First-principles data

At the r2SCAN meta-GGA level, interstitial Cu in CoSi2 in Fm-3m shows a ΔV_rel, 192-site supercell of 6.7 Å3, a shortest defect–Si distance of 2.47 Å and a Bader net charge of the copper atom forming the defect of 0.09 e.
At the DD-r²SCAN level, a F–vacancy defect pair (F_O–V_O) in theta-aluminum(III) oxide (ground-state configuration in each charge state) (remark: not checked against measurements) shows an Ω_rel at q = 0 of 1.0 Å3.
At the r2SCAN meta-GGA level, B on Al's site next to Mg on Al's site in wurtzite AlN in P63mc (in its lowest form at each charge) (remark: not checked against measurements) shows a charge-state +1 relaxation volume, Fermi level pinned to the valence band edge of 0.5 Å3, a charge-state +1 relaxation volume, Fermi level pinned to the conduction band edge of 7.3 Å3, a biaxial strain coefficient of the formation energy ((001) plane, tensile strain positive) in charge state +1, Fermi energy at the valence-band maximum of -28 meV/%, a strain sensitivity of the defect formation energy under [100] uniaxial tensile stress, signed minimum over orientations (q = +1, Fermi level at VBM) of -39 meV/% and a maximum strain derivative of the defect formation energy over orientations, uniaxial tension along [100], charge state +1, Fermi level at the VBM of 49 meV/%.
According to r2SCAN meta-GGA, a Ta–vacancy defect pair (Ta_Cu–V_Cu) in copper (Cu) in Fm-3m, cubic (in the most stable geometry along its diffusion pathway) (remark: a rival form or path lies close; the same calculation in PBEsol missed its lab check) has an Ω_rel of 2.6 Å3.
At the DFT (PBEsol) level, Rh on Ni's site in Ni in Fm-3m (remark: the same calculation in RPBE missed its lab check) shows an Ω_rel of 4.0 Å3, a strain derivative of the formation energy under tensile biaxial strain in the (111) plane of -80 meV/% and a strain derivative of the defect formation energy under uniaxial tension along [100] of -16 meV/%.
According to HSE06 hybrid DFT, a vacancy of C in 3C-SiC in F-43m (in its lowest form at each charge) (remark: not checked against measurements) has an Ω_rel at q = 0 of -2.3 Å3, a minimum dE_f/dε over defect orientations for biaxial tensile strain in the (001) plane, charge state 0 of -84 meV/%, an upper bound over defect orientations of the formation energy change per unit tensile biaxial strain in the (001) plane, defect charge 0 of 299 meV/%, a strain sensitivity of the defect formation energy under [110] uniaxial tensile stress, signed minimum over orientations (q = 0) of -44 meV/% and a highest slope of formation energy vs. tensile strain among defect orientations, uniaxial stress along [110], charge 0 of 158 meV/%.
According to DD-r²SCAN, Te on O's site in β-Ga2O3 in C2/m (in its lowest form at each charge) (remark: not checked against measurements) has an Ω_rel at q = 0 of 23.2 Å3, a biaxial strain coefficient of the formation energy, (001) plane, tensile strain positive, charge state q = 0 of -285 meV/% and a strain coefficient of the formation energy for uniaxial stress along [100], tension positive, charge state q = 0 of -56 meV/%.
At the r2SCAN meta-GGA level, Zn on Ga's site next to a vacancy of O in InGaZnO4 in P2/m (with its cations ordered, in its lowest form at each charge) (remark: not checked against measurements) shows a charge-state -1 relaxation volume, Fermi level pinned to the valence band edge of -4.4 Å3, a charge-state -1 relaxation volume, Fermi level pinned to the conduction band edge of -7.6 Å3, a biaxial strain coefficient of the formation energy ((001) plane, tensile strain positive) in charge state -1, Fermi energy at the valence-band maximum of 62 meV/% and a dE^f/dε under [100] uniaxial tension, charge state -1, EF = EV of 28 meV/%.
At the r2SCAN meta-GGA level, a C–H defect pair (C_Si–H_i) in zinc-blende Si0.5Ge0.5 (ordered alloy, lowest-energy configuration for each charge state) (remark: not checked against measurements) shows an Ω_rel at q = 0 of -7.5 Å3, a biaxial strain coefficient of the formation energy, (001) plane, tensile strain positive, charge state q = 0 of 51 meV/%, a strain sensitivity of the defect formation energy under [110] uniaxial tensile stress, signed minimum over orientations (q = 0) of -26 meV/% and a highest slope of formation energy vs. tensile strain among defect orientations, uniaxial stress along [110], charge 0 of 76 meV/%.
At the r2SCAN meta-GGA level, a Si vacancy in β-trisilicon tetranitride in P63/m, hexagonal (ground-state configuration in each charge state) (remark: not checked against measurements) shows a charge-state -1 relaxation volume, Fermi level pinned to the valence band edge of -1.3 Å3 and a charge-state -1 relaxation volume, Fermi level pinned to the conduction band edge of -3.6 Å3.
At the DFT (PBEsol) level, Be on the Sc site in L12 scandium trialuminide in Pm-3m, cubic (remark: not checked against measurements) shows an Ω_rel of -4.0 Å3, a min. slope of formation energy vs. (001) in-plane biaxial tensile strain across orientational variants of the defect of 32 meV/%, a (dE_f/dε_∥)_max over orientations, (001) biaxial strain, tension positive of 44 meV/%, a strain sensitivity of the defect formation energy under [100] uniaxial tensile stress, signed minimum over orientations of 8 meV/% and a highest slope of formation energy vs. tensile strain among defect orientations, uniaxial stress along [100] of 18 meV/%.
According to HSE06 hybrid DFT, interstitial Ni in wurtzite GaN in P63mc (in the lowest form on its migration path) (remark: a rival form or path lies close; not checked against measurements) has a charge-state +2 relaxation volume, Fermi level pinned to the valence band edge of 9.9 Å3 and a charge-state +2 relaxation volume, Fermi level pinned to the conduction band edge of 22.1 Å3.
According to r2SCAN meta-GGA, a H interstitial in molybdenum hemicarbide (Mo2C) in Pbcn, orthorhombic (ground-state configuration, H adjacent to 6 Mo and 2 C) (remark: rough, from a coarse k-mesh) has an Ω_rel of 1.7 Å3.
According to r2SCAN meta-GGA, P on Al's site in RuAl in Pm-3m has a ΔV_rel, 216-site supercell of -3.2 Å3, a shortest defect–Ru distance of 2.48 Å and a Bader net charge of the phosphorus atom forming the defect of -0.27 e.
At the HSE06 hybrid DFT level, a native Ga interstitial in zinc-blende gallium monophosphide in F-43m, cubic (ground-state configuration in each charge state) (remark: not checked against measurements) shows a charge-state +1 relaxation volume, Fermi level pinned to the valence band edge of 19.2 Å3, a charge-state +1 relaxation volume, Fermi level pinned to the conduction band edge of 16.0 Å3, a biaxial strain coefficient of the formation energy ((001) plane, tensile strain positive) in charge state +1, Fermi energy at the valence-band maximum of -120 meV/% and a dE^f/dε under [110] uniaxial tension, charge state +1, EF = EV of -59 meV/%.
According to HSEsol, Fe on the Si site in alpha-quartz silicon(IV) oxide in P3221, trigonal (ground-state configuration in each charge state) (remark: not checked against measurements) has a charge-state +1 relaxation volume, Fermi level pinned to the valence band edge of -5.6 Å3 and a charge-state +1 relaxation volume, Fermi level pinned to the conduction band edge of 11.1 Å3.
According to HSEsol, B on Si's site next to a vacancy of O in HfSiO4 in I41/amd (in its lowest form at each charge) (remark: not checked against measurements) has a charge-state +2 relaxation volume, Fermi level pinned to the valence band edge of -1.7 Å3 and a charge-state +2 relaxation volume, Fermi level pinned to the conduction band edge of 5.5 Å3.
At the RPBE level, Sn on the Co site in B20 cobalt monosilicide in P213, cubic (remark: not checked against measurements) shows an Ω_rel of 16.2 Å3, a strain derivative of the formation energy under tensile biaxial strain in the (001) plane of -253 meV/% and a strain derivative of the defect formation energy under uniaxial tension along [100] of -91 meV/%.
At the r2SCAN meta-GGA level, Au on a lattice site in elemental rhodium (Rh) in Fm-3m, cubic (remark: the same calculation in PBEsol missed its lab check) shows an Ω_rel of 3.6 Å3, a strain derivative of the formation energy under tensile biaxial strain in the (111) plane of -92 meV/% and a strain derivative of the defect formation energy under uniaxial tension along [100] of -24 meV/%.
At the r2SCAN meta-GGA level, Cu on a lattice site in wolfram (W) in Im-3m, cubic shows a ΔV_rel, 216-site supercell of -3.1 Å3, a shortest defect–W distance of 2.75 Å and a Bader net charge of the copper atom forming the defect of -0.22 e.
At the DFT (PBEsol) level, a Mg interstitial in diamond cubic elemental silicon (in the most stable geometry along its diffusion pathway) (remark: the same calculation in r2SCAN missed its lab check) shows a charge-state +2 relaxation volume, Fermi level pinned to the valence band edge of 14.2 Å3 and a charge-state +2 relaxation volume, Fermi level pinned to the conduction band edge of 8.2 Å3.
At the HSE06 hybrid DFT level, a vacancy–vacancy defect pair (V_O–V_O) in wurtzite zinc monoxide in P63mc, hexagonal (ground-state configuration in each charge state) (remark: not checked against measurements) shows a charge-state +2 relaxation volume, Fermi level pinned to the valence band edge of 6.7 Å3, a charge-state +2 relaxation volume, Fermi level pinned to the conduction band edge of 11.9 Å3, a biaxial strain coefficient of the formation energy ((001) plane, tensile strain positive) in charge state +2, Fermi energy at the valence-band maximum of -114 meV/%, a strain sensitivity of the defect formation energy under [100] uniaxial tensile stress, signed minimum over orientations (q = +2, Fermi level at VBM) of -47 meV/% and a maximum strain derivative of the defect formation energy over orientations, uniaxial tension along [100], charge state +2, Fermi level at the VBM of -12 meV/%.
According to r2SCAN meta-GGA, an Al vacancy in IrAl in Pm-3m, cubic has a ΔV_rel, 216-site supercell of -7.9 Å3 and a separation between the vacancy center and the closest iridium atom of 2.60 Å.
According to HSEsol, a Be vacancy in wurtzite beryllium monoxide in P63mc, hexagonal (ground-state configuration in each charge state) (remark: not checked against measurements) has an Ω_rel at q = 0 of 2.3 Å3, a biaxial strain coefficient of the formation energy, (001) plane, tensile strain positive, charge state q = 0 of -76 meV/%, a strain sensitivity of the defect formation energy under [100] uniaxial tensile stress, signed minimum over orientations (q = 0) of -57 meV/% and a highest slope of formation energy vs. tensile strain among defect orientations, uniaxial stress along [100], charge 0 of -14 meV/%.